DFT results

We ran r2SCAN meta-GGA on LiCr2WO6 (R3, no. 146) (remark: the magnetic order is undecided) and found that its maximum on-site magnetic moment is 2.43 μB and its spontaneous magnetization is 0.00 T.
When MnZrN2 (P2/c, no. 13) is calculated with r2SCAN meta-GGA, the maximum on-site magnetic moment is 4.07 μB, the spontaneous magnetization is 0.00 T and the energy gain of the FM state over the most stable alternative spin configuration is -76 meV per magnetic atom.